Calculations on a Zn atom (bonded to 5 O; to 4 O without the defect; 3.46 Å from the defect) at an O vacancy holding two H (charge +2; as one H on metal and a hydroxyl; the missing O was bonded to 1 In, 1 Ga and 2 Zn; nearest metals Ga at 1.8 Å, Zn at 2.1 Å, In at 2.3 Å, Zn at 2.5 Å and Zn at 3.3 Å) in a-InGaZnO<sub>4</sub> (cooling rate 270 K/ps) with r²SCAN (remark: such values missed their lab check; a learned potential made the glass) yield a C_Q (e²qQ/h) of ⁶⁷Zn of -27.6 MHz and a η (EFG) of 0.49.